First-principles data

Within PBE+D3(BJ), trigonal Nb1 Se2 Te2 W1 (#156) is found to have a cell length a of 3.452 Å and a cell parameter along the c axis of 13.21 Å. Within PBE+D3(BJ), trigonal Mo1 S1 Se3 Ti1 (#156) is found to have a cell length a of 3.316 Å and a cell parameter along the c axis of 12.38 Å.